Computed values

1. monoclinic HfO2 in P21/c, C on O's site next to La on Hf's site: DFT (r2SCAN) metastable charge-state transition level (+3/+4) referenced to the VBM 0.68 eV, metastable charge-state transition level (+1/+2) referenced to the VBM 2.21 eV, metastable charge-state transition level (0/+1) referenced to the VBM 2.29 eV